First-principles data

HSE run on CuSr2Sb (space group I4/mmm, no. 139) finished: calculated bandgap energy = 0.48 eV
HSE run on ZnRu4V3 (space group R-3m, no. 166) finished: calculated bandgap energy = 0.00 eV
GGA-PBEsol run on BaInGe (space group P3m1), (11-20) surface, 6.8 Å film finished: calculated bandgap energy = 0.00 eV
PBEsol+SOC run on neodymium mononitride(110) slab (space group Fm-3m, no. 225), 3.5 Å film finished: calculated bandgap energy = 0.00 eV
r²SCAN+SOC run on Ga3Ti2(100) slab (space group P4/m, no. 83), 9.3 Å film finished: calculated bandgap energy = 0.00 eV
HSE run on CoTeI (space group C2/m, no. 12) finished: calculated bandgap energy = 0.96 eV
HISS run on GaCoFeCr(110) slab (space group F-43m, no. 216), 8.0 Å film finished: calculated bandgap energy = 0.00 eV
MVS run on PtY2Te (space group R3m, no. 160) finished: calculated bandgap energy = 0.00 eV
HSE run on Hf5Te4(101) slab (space group I4/m, no. 87), 7.0 Å film finished: calculated bandgap energy = 0.00 eV
r²SCAN-L run on Ba2SrCaSe4 (space group P2/m) finished: calculated bandgap energy = 2.22 eV
HSE run on ReWS3Se, 2D sheet finished: calculated bandgap energy = 0.00 eV
HSE run on AgCo2Ru(11-20) slab (space group P3m1, no. 156), 7.9 Å film finished: calculated bandgap energy = 0.00 eV